At the r2SCAN shifted to the HSE06 gap level, PaCa2Na3S6 (space group #12) shows a RI (λ = 589 nm, ⊥ ab plane) of 2.18, a real part of the refractive index for E ∥ b at 589 nm of 2.25 and a refractive index n along [100] at λ = 589 nm of 2.26.
According to r2SCAN+rVV10 shifted to the HSE06 gap, C2H5BrN6PbS (space group #14) has a 589 nm refractive index for polarization 5° off the c-axis of 2.00, a refractive index at 589 nm nearly normal to the bc plane of 2.08 and a real part of the refractive index for E ∥ b at 589 nm of 2.09.
According to r2SCAN shifted to the HSE06 gap, RuCaF5 (space group #15) has a real part of the refractive index for E ∥ b at 589 nm of 1.57, a refractive index at 589 nm nearly normal to the bc plane of 1.59 and a 589 nm refractive index for polarization 5° off the c-axis of 1.63.
According to r2SCAN+rVV10 shifted to the HSE06 gap, ordered LiAlTe1.5Se0.5 (space group #5) has a real part of the refractive index for E ∥ b at 589 nm of 2.49, a 589 nm refractive index for polarization 26° off the c-axis of 2.49 and an index of refraction at 54° to the a-axis for a wavelength of 589 nm of 2.53.
At the r2SCAN shifted to the HSE06 gap level, VAgS2 (space group #12) shows a real part of the refractive index for E ∥ b at 589 nm of 3.48, a refractive index n along [100] at λ = 589 nm of 3.64 and a RI (λ = 589 nm, ⊥ ab plane) of 4.56.
At the r2SCAN shifted to the HSE06 gap level, chromium dinitride (space group #187) shows an ordinary refractive index at 589 nm of 4.98 and a refractive index nc at 589 nm of 5.76.
According to r2SCAN shifted to the HSE06 gap + SOC, SrBiS2F (space group P4/nmm) has an ordinary refractive index at 589 nm of 4.39 and a refractive index nc at 589 nm of 2.90.
According to r2SCAN shifted to the HSE06 gap, UPa3Rb3N8 (space group #166) has an ordinary refractive index at 589 nm of 2.58 and a refractive index nc at 589 nm of 2.09.
At the r2SCAN+rVV10 shifted to the HSE06 gap level, MgGdCsTe3 (space group #63) shows a refractive index n along [100] at λ = 589 nm of 2.71, a real part of the refractive index for E ∥ b at 589 nm of 2.49 and a refractive index nc at 589 nm of 2.65.
According to r2SCAN shifted to the HSE06 gap, IrSi3P2 (space group P1) has an index of refraction at 28° to the a-axis for a wavelength of 589 nm of 4.15, a principal refractive index at 589 nm (11° from b) of 4.45 and a 589 nm refractive index for polarization 34° off the c-axis of 4.90.
At the r2SCAN shifted to the HSE06 gap + SOC level, CdAt (space group P-3m1) shows an ordinary refractive index at 589 nm of 2.89 and a refractive index nc at 589 nm of 3.18.
According to r2SCAN shifted to the HSE06 gap, PrScB2O6 (space group #148) has an ordinary refractive index at 589 nm of 1.83 and a refractive index nc at 589 nm of 1.77.
According to r2SCAN+rVV10 shifted to the HSE06 gap, HgCu2K2Cl6 (space group #12) has a 589 nm refractive index for polarization 12° off the c-axis of 2.13, an index of refraction at 18° to the a-axis for a wavelength of 589 nm of 2.35 and a real part of the refractive index for E ∥ b at 589 nm of 2.43.
According to r2SCAN+rVV10 shifted to the HSE06 gap, CsRbIn2I8 (space group R-3) has an ordinary refractive index at 589 nm of 2.03 and a refractive index nc at 589 nm of 1.99.
At the r2SCAN+rVV10 shifted to the HSE06 gap level, K2LaSmS4 (space group P2/m) shows a RI (λ = 589 nm, ⊥ ab plane) of 2.16, a real part of the refractive index for E ∥ b at 589 nm of 2.31 and a refractive index n along [100] at λ = 589 nm of 2.31.
According to r2SCAN+rVV10 shifted to the HSE06 gap, Ca2BrClF2 (space group #99) has an ordinary refractive index at 589 nm of 1.78 and a refractive index nc at 589 nm of 1.74.
At the r2SCAN shifted to the HSE06 gap level, K2Te4O9 (space group #14) shows a 589 nm refractive index for polarization 47° off the c-axis of 1.92, an index of refraction at 30° to the a-axis for a wavelength of 589 nm of 2.03 and a real part of the refractive index for E ∥ b at 589 nm of 2.11.
According to r2SCAN+rVV10 shifted to the HSE06 gap, C20H20N4 (space group #2) has a principal refractive index at 589 nm (38° from b) of 1.56, a principal refractive index at 589 nm (55° from b) of 1.80 and a 589 nm refractive index for polarization 23° off the c-axis of 2.04.
According to r2SCAN+rVV10 shifted to the HSE06 gap, ordered ZrBr1.5Cl1.5 (space group #189) has an ordinary refractive index at 589 nm of 2.01 and a refractive index nc at 589 nm of 0.81.
At the r2SCAN+rVV10 shifted to the HSE06 gap level, Tl2CsBS3 (space group #11) shows a 589 nm refractive index for polarization 33° off the c-axis of 2.40, an index of refraction at 38° to the a-axis for a wavelength of 589 nm of 2.65 and a real part of the refractive index for E ∥ b at 589 nm of 2.88.
According to r2SCAN shifted to the HSE06 gap, AlBi3O6 (space group #36) has a refractive index n along [100] at λ = 589 nm of 2.42, a real part of the refractive index for E ∥ b at 589 nm of 2.39 and a refractive index nc at 589 nm of 2.42.
According to r2SCAN shifted to the HSE06 gap, PaNa7O6 (space group #146) has an ordinary refractive index at 589 nm of 1.74 and a refractive index nc at 589 nm of 1.73.
At the r2SCAN+rVV10 shifted to the HSE06 gap level, Na4Er3TmSe8 (space group R-3m) shows an ordinary refractive index at 589 nm of 2.57 and a refractive index nc at 589 nm of 2.39.
According to r2SCAN shifted to the HSE06 gap, AlSrH5 (space group #57) has a refractive index n along [100] at λ = 589 nm of 2.04, a real part of the refractive index for E ∥ b at 589 nm of 2.07 and a refractive index nc at 589 nm of 2.09.